When CdZnTe2 (I-42d) (start: r²SCAN) is calculated with GW (G0W0 from r2SCAN), the computed band gap E$_{g}$ is 2.08 eV. We ran r2SCAN+rVV10 on bismuth antimonide (#166) and found that its principal plasma energy ratio ħω_p,mid/ħω_p,max is 1, its solar absorptance of a flat surface is 28 %, its visible light transmittance of a film 10 nm thick is 9 %, its Q$_{LSP}$ (−ε′/ε″) at 633 nm is 0.26, its reflectivity R(λ = 633 nm) is 72 % and its polarization-dependent reflectance difference (633 nm) is 6 points. When KAg$_{3}$Sn$_{4}$Ge$_{3}$Si$_{3}$As$_{12}$ (#1) is calculated with r2SCAN+rVV10, the magnetic moment per atom is 0.00 μB/atom. We ran r²SCAN on Ta$_{2}$Fe$_{4}$InGa (#123) and found that its magnetic moment per atom is 0.00 μB/atom. We ran r2SCAN with the coupling to phonons on CuTi$_{2}$BSe$_{2}$ (#156) (spin-orbit: if heavy) and found that its Sommerfeld constant from r2SCAN with any spin-orbit coupling correction included is 5.21 mJ/(mol K²). We ran Boltzmann equation in r2SCAN on FeAl$_{3}$N$_{4}$ (#215) (temperature: 300) (remark: without scattering by spins) and found that its r2SCAN BTE lattice thermal conductivity at 300 K, averaged over x, y and z is 136.55 W m⁻¹ K⁻¹, its 300 K lattice thermal conductivity (LTC) in the lowest-κ direction from r2SCAN Boltzmann transport calculations is 136.55 W m⁻¹ K⁻¹ and its ratio of κ$_{L}$ in the most conductive direction to that in the least conductive at 300 K (Boltzmann transport, r²SCAN) is 1.00. When molybdenum difluoride dioxide (#155) is calculated with r²SCAN, the magnetic moment per atom is 0.00 μB/atom. When In$_{2}$BiSe (#141) is calculated with r2SCAN+rVV10, the crystal density is 7.85 g/cc, the E$_{hull}$ (compound itself excluded from the hull) is 44 meV/atom, the cohesive energy of the solid is 2.94 eV per atom and the density of states at the Fermi level is 0.28 per eV per atom. When Fe$_{2}$TiAl (#225) is calculated with r²SCAN, the ΔH$_{f}$ is -0.26 eV per atom. When Cu2ZnO4 (I41/amd) (temperature: 300) is calculated with r2SCAN+U, the lattice thermal conductivity along the most conductive direction at 300 K (BTE, r2SCAN+U) is 32.76 W m⁻¹ K⁻¹, the r2SCAN+U BTE mean phonon thermal conductivity at 300 K neglecting phonon-isotope scattering is 25.26 W m⁻¹ K⁻¹, the four-phonon contribution to the total scattering rate of heat-carrying phonons at 300 K (BTE, r2SCAN+U) is 7.2 %, the Λ$_{50}$ (r2SCAN+U phonon BTE, 300 K) is 46.7 nm, the lattice thermal conductivity along the a axis at 300 K from the Boltzmann transport equation with r2SCAN+U is 32.76 W m⁻¹ K⁻¹ and the κ$_{lat}$,b (300 K, BTE, r²SCAN+U) is 32.76 W m⁻¹ K⁻¹. When BeGa2SnAs4 (I-4) is calculated with r²SCAN, the volume per atom is 22.6 Å³ per atom. When PbSiF6 (P42/mcm) is calculated with HSE, the computed band gap E$_{g}$ is 7.16 eV.